DFT results

| Crystal | Case | Method | Remark | Result |
|---|---|---|---|---|
| non-crystalline SiO2 with 4.1 surface OH groups per square nanometer | MoO2Cl2 adsorbed on a full inhibitor layer of methanesulfonic acid (bound by MeSO3H + OH* → CH3SO3* + H2O; 3.4 per nm²), 1.45 nm² cell, gas at 10 Pa | transition-state theory on rev-vdW-DF2//r2SCAN+rVV10 | not checked against measurements; one patch of a glass that a learned potential made; the slab has a lower form; with estimated vibrations | log10 of the equilibrium fractional coverage by the intact molecule, ignoring reactions (400 °C) -10.0 |
| Si(100)-2×1:H, with a single H on every dimer atom | (cyclopentadienyl)tris(dimethylamido)hafnium adsorbed, 1.18 nm² cell, gas at 10 Pa | transition-state theory on ωB97M-V//r2SCAN+rVV10 | not checked against measurements | log10 of the equilibrium fractional coverage by the intact molecule, ignoring reactions (250 °C) -8.1 |
| bare Mo(110) surface | MoO2Cl2 adsorbed on a full inhibitor layer of hexafluoroacetylacetone (enol) (bound by Hhfac → C5HO2F6* + ½ H2; 2.6 per nm²), less one molecule per cell,, 1.54 nm² cell, gas at 10 Pa | transition-state theory on rev-vdW-DF2//r2SCAN+rVV10 | not checked against measurements; with estimated vibrations | log10 of the equilibrium fractional coverage by the intact molecule, ignoring reactions (400 °C) 0.0 |
| amorphous Si3N4, surface groups: 4.3 NH2/nm² + 4.3 NH/nm² | MoCl5 adsorbed on a full inhibitor layer of pivalic acid (bound by tBuCOOH + NH2* → C5H9O2* + NH3; 3.4 per nm²), 1.16 nm² cell, gas at 10 Pa | transition-state theory on rev-vdW-DF2//r2SCAN+rVV10 | not checked against measurements; one patch of a glass that a learned potential made; the slab has a lower form; with estimated vibrations | log10 of the equilibrium fractional coverage by the intact molecule, ignoring reactions (400 °C) -9.9 |
| amorphous WO3, OH coverage 4.1 nm⁻² (native WOx model) | MoCl5 adsorbed, 1.46 nm² cell, gas at 10 Pa | transition-state theory on rev-vdW-DF2//r2SCAN+rVV10 | not checked against measurements; one patch of a glass that a learned potential made | log10 of the equilibrium fractional coverage by the intact molecule, ignoring reactions (250 °C) -3.5 |
| bare Cu(111) surface | tetrakis(dimethylamido)hafnium adsorbed on a full inhibitor layer of 1,2,4-triazole (bound by triazole → C2H2N3* + ½ H2; 5.4 per nm²), 1.48 nm² cell, gas at 10 Pa | transition-state theory on r2SCAN+rVV10 | not checked against measurements; with estimated vibrations | log10 of the equilibrium fractional coverage by the intact molecule, ignoring reactions (250 °C) -0.6 |
| clean TiN (100) facet | RuO4 adsorbed on a full inhibitor layer of benzotriazole (bound by benzotriazole → C6H4N3* + ½ H2; 5.0 per nm²), 1.78 nm² cell, gas at 10 Pa | transition-state theory on r2SCAN+rVV10 | not checked against measurements; it binds more strongly between the inhibitors; the adsorbed precursor is ionized, so this holds only at about one per cell; with estimated vibrations | log10 of the equilibrium fractional coverage by the intact molecule, ignoring reactions (250 °C) -4.6 |
| Cu2O(100) slab with 5.6 bridge-bonded OH per nm² (native Cu oxide model) | pentakis(dimethylamido)tantalum adsorbed, 1.43 nm² cell, gas at 10 Pa | transition-state theory on optB88-vdW//r2SCAN+rVV10 | not checked against measurements | log10 of the equilibrium fractional coverage by the intact molecule, ignoring reactions (250 °C) -3.8 |
| non-crystalline Al2O3 with 7.2 surface OH groups per square nanometer | thiophene adsorbed, 1.11 nm² cell, gas at 10 Pa | transition-state theory on rev-vdW-DF2//r2SCAN+rVV10 | not checked against measurements; includes a surface proton's move; one patch of a glass that a learned potential made; the slab has a lower form | log10 of the equilibrium fractional coverage by the intact molecule, ignoring reactions (250 °C) -6.5 |
| bare Ru(0001) surface | pentakis(dimethylamido)tantalum adsorbed on a full inhibitor layer of (dimethylamino)trimethylsilane (bound by SiMe3(NMe2) → SiC5H14N* + ½ H2; 1.9 per nm²), less one molecule per cell,, 1.57 nm² cell, gas at 10 Pa | transition-state theory on rev-vdW-DF2//r2SCAN+rVV10 | not checked against measurements; with estimated vibrations | log10 of the equilibrium fractional coverage by the intact molecule, ignoring reactions (250 °C) -5.4 |
| bare W(110) surface | tetrakis(dimethylamido)molybdenum adsorbed on a full inhibitor layer of butanethiol (bound by BuSH → C4H9* + S* + ½ H2; 2.7 per nm²), 1.48 nm² cell, gas at 10 Pa | transition-state theory on r2SCAN+rVV10 | not checked against measurements; with estimated vibrations | log10 of the equilibrium fractional coverage by the intact molecule, ignoring reactions (250 °C) -6.2 |
| clean NiSi(010) (Pnma setting, b the shortest axis) | tricarbonyl(trimethylenemethane)ruthenium adsorbed on a full inhibitor layer of aniline (bound by aniline → C6H6N* + H*; 2.7 per nm²), 1.13 nm² cell, gas at 10 Pa | transition-state theory on rev-vdW-DF2//r2SCAN+rVV10 | not checked against measurements; the slab has a lower form; with estimated vibrations | log10 of the equilibrium fractional coverage by the intact molecule, ignoring reactions (250 °C) -8.0 |
| hydroxylated m-ZrO2(-111) with 4.5 × 10¹⁴ bridging OH/cm² | bis(ethylcyclopentadienyl)ruthenium adsorbed, 1.33 nm² cell, gas at 10 Pa | transition-state theory on optB88-vdW//r2SCAN+rVV10 | not checked against measurements | log10 of the equilibrium fractional coverage by the intact molecule, ignoring reactions (250 °C) -3.7 |
| non-crystalline TiO2 with 4.1 surface OH groups per square nanometer | Hf(NO3)4 adsorbed, 1.46 nm² cell, gas at 10 Pa | transition-state theory on optB88-vdW//r2SCAN+rVV10 | not checked against measurements; one patch of a glass that a learned potential made | log10 of the equilibrium fractional coverage by the intact molecule, ignoring reactions (250 °C) -0.7 |
| bare Co(0001) | tetrakis(dimethylamido)hafnium adsorbed on a full inhibitor layer of (dimethylamino)trimethylsilane (bound by SiMe3(NMe2) → SiC5H14N* + ½ H2; 2.0 per nm²), 1.47 nm² cell, gas at 10 Pa | transition-state theory on rev-vdW-DF2//r2SCAN+rVV10 | not checked against measurements; with estimated vibrations | log10 of the equilibrium fractional coverage by the intact molecule, ignoring reactions (250 °C) -9.1 |
| non-crystalline HfO2 with 6.7 surface OH groups per square nanometer | (cyclopentadienyl)tris(dimethylamido)hafnium adsorbed on a full inhibitor layer of butylamine (bound by BuNH2 + OH* → C4H10N* + H2O; 4.2 per nm²), less one molecule per cell,, 1.19 nm² cell, gas at 10 Pa | transition-state theory on HSE06-D3(BJ)//r2SCAN+rVV10 | not checked against measurements; one patch of a glass that a learned potential made; with estimated vibrations | log10 of the equilibrium fractional coverage by the intact molecule, ignoring reactions (250 °C) -7.9 |
| θ-TaN(0001), with a full layer of NH in the places of the next N | H2 adsorbed, 0.89 nm² cell, gas at 10 Pa | transition-state theory on r2SCAN+rVV10 | not checked against measurements | log10 of the equilibrium fractional coverage by the intact molecule, ignoring reactions (250 °C) -7.8 |
| amorphous Si2N2O with 1.7 NH2, 3.4 OH and 3.4 NH per nm² | Si3H8 adsorbed, 1.18 nm² cell, gas at 10 Pa | transition-state theory on r2SCAN+rVV10 | not checked against measurements; one patch of a glass that a learned potential made; the slab has a lower form | log10 of the equilibrium fractional coverage by the intact molecule, ignoring reactions (250 °C) -8.4 |